Calculated properties

NaAlTe2 (I-42d) by hybrid DFT (HSE06) -> formation energy -0.8 eV/atom
YMgTl (F-43m) by DFT (r2SCAN) -> formation energy -0.3 eV/atom
PtGaAl (F-43m) by DFT (r2SCAN) -> formation energy -0.8 eV/atom
YFe4Ge2 (P4_2/mnm), NSP calculation by DFT (r2SCAN) -> formation energy 0.1 eV/atom
Mn6Zn2CN (P4/mmm) by DFT (r2SCAN) -> formation energy -0.3 eV/atom
CsSbF6 (Fm-3m) by DFT-PBE -> formation energy -2.6 eV/atom
MnRu2P (Fm-3m) by DFT (r2SCAN) -> formation energy -0.3 eV/atom
CsAu4Sb2 (R-3m) by r2SCAN+rVV10 -> formation energy -0.2 eV/atom
V4O9(OH) (Aem2) by r2SCAN+U -> formation energy -2.2 eV/atom
KPtIn4 (P4/mmm) by DFT (r2SCAN) -> formation energy -0.3 eV/atom
PtPoO4 (P21212) by r2SCAN+rVV10 -> formation energy -0.8 eV/atom
GaI (gallium monoiodide) (Fm-3m) by DFT (r2SCAN) -> formation energy -0.3 eV/atom
HfPt5As (P4/mmm) by DFT (r2SCAN) -> formation energy -0.8 eV/atom
Pt8Si3 (Cmmm) by DFT (r2SCAN) -> formation energy -0.7 eV/atom
Sr3(OH)2F4 (I4/mmm) by r2SCAN+rVV10 -> formation energy -3.2 eV/atom
CrIr3 (P6_3/mmc) by DFT (r2SCAN) -> formation energy -0.2 eV/atom
HfTaOs6B (P4/mmm) by DFT (r2SCAN) -> formation energy -0.3 eV/atom
Li7AlSi2 (R-3m) by DFT-PBE -> formation energy -0.2 eV/atom
LiCoGaH5 (P4/nmm) by DFT-PBE -> formation energy -0.1 eV/atom
BaOsPdAs2 (I4/mmm) by DFT-PBE -> formation energy -0.6 eV/atom
Nb2Ru5SnB2 (P4/mbm) by DFT-PBE -> formation energy -0.4 eV/atom
Os3Ir2Cu3 (R3m) by DFT (r2SCAN) -> formation energy 0.0 eV/atom
PbTaO4 (C2/c) by r2SCAN+rVV10 -> formation energy -2.4 eV/atom
LiCoMnO4 (Imma) by PBE+U -> formation energy -1.8 eV/atom
EuIrGa2 (Cmcm) by DFT (r2SCAN) -> formation energy -0.7 eV/atom
ZrTl (I4/mcm) by DFT (r2SCAN) -> formation energy 0.0 eV/atom
WOCl3 (tungsten oxytrichloride) (P4_2/mnm) by r2SCAN+rVV10 -> formation energy -1.5 eV/atom; vs observed: WOCl3 (phase not stated): formation enthalpy = -694.1 kJ/mol (single crystal)
Hf2ZrB6 (P6_3/mmc) by DFT (r2SCAN) -> formation energy -1.1 eV/atom
Ca3Pb3Ir2O12 (P1) by DFT (r2SCAN) -> formation energy -1.7 eV/atom
ThAgPO (P4/nmm) by DFT (r2SCAN) -> formation energy -2.1 eV/atom
MgAsBr2 (P-3m1) by r2SCAN+rVV10 -> formation energy -1.3 eV/atom
Mn2FeCl6 (Pnnm) by r2SCAN+U+rVV10 -> formation energy -1.5 eV/atom